Crystal  Space group  Functional  Result
NbAs  I41md  SevenNet-l3i5 (machine-learned potential)  Voigt–Reuss–Hill shear modulus 71.40 GPa; aggregate Young's modulus Y (VRH) 189.0 GPa; elastic stiffness coefficient c11 269.9 GPa; elastic stiffness coefficient c12 168.8 GPa; elastic stiffness coefficient c13 138.6 GPa; elastic stiffness coefficient c33 203.4 GPa
Al2Mg3Se6  R3  PET-OMAD-S (machine-learned potential)  Voigt–Reuss–Hill shear modulus 15.21 GPa; aggregate Young's modulus Y (VRH) 39.32 GPa; elastic stiffness coefficient c11 48.37 GPa; elastic stiffness coefficient c12 20.92 GPa; elastic stiffness coefficient c13 20.53 GPa; elastic stiffness coefficient c33 66.85 GPa
ZrNb4C3  P63/mmc  MACE-MPA-0 (machine-learned potential)  Voigt–Reuss–Hill shear modulus 62.76 GPa; aggregate Young's modulus Y (VRH) 172.1 GPa; elastic stiffness coefficient c11 373.4 GPa; elastic stiffness coefficient c12 188.1 GPa; elastic stiffness coefficient c13 138.0 GPa; elastic stiffness coefficient c33 336.6 GPa
FeBa4  Pm-3m  MACE-MPA-0 (machine-learned potential)  Voigt–Reuss–Hill shear modulus 5.34 GPa; aggregate Young's modulus Y (VRH) 13.93 GPa; elastic stiffness coefficient c11 22.69 GPa; elastic stiffness coefficient c12 6.53 GPa; elastic stiffness coefficient c44 4.02 GPa; Poisson's ratio νH in the Hill approximation 0.305